[HSE] monoclinic ZrO2 in P21/c, F_{O}-Nb_{Zr} associate, charge +1, spin 1/2, on the O site with 3 Zr at a mean 2.09 Å, about C1 symmetry, nucleus: Zr with 7 O at 2.05 to 2.29 Å, 3.37 Å from the atom with the most spin (remark: hardly checked against measurements for such a metal; the isotropic part is numerically unsure by about 3 MHz; the isotropic part lacks core polarization): ⁹¹Zr principal hyperfine coupling constant of smallest magnitude = -6.13 MHz, zirconium-91 principal hyperfine coupling (intermediate in magnitude) = -6.56 MHz, largest-magnitude principal value of the ⁹¹Zr hyperfine tensor = -8.20 MHz